Simulation summary

ωB97M-V/SMD//B3LYP-D4 with no outer waters run on aqueous-phase [Mn(C2H7NO)2(H2O)2]2+, distorted octahedral, sextet, ligand bound by 2 alcohol OH and 2 amine N, protonated at coordinated alcohol O ×2; ligand, in any protonation state: ethanolamine finished: intrinsic atomic orbital charge on Mn = 1.43 e, mean intrinsic atomic orbital charge per ethanolamine ligand = 0.20 e, mean intrinsic atomic orbital charge per water ligand = 0.08 e, intrinsic atomic orbital charge on the most positive H = 0.435 e, spin population on Mn = 4.80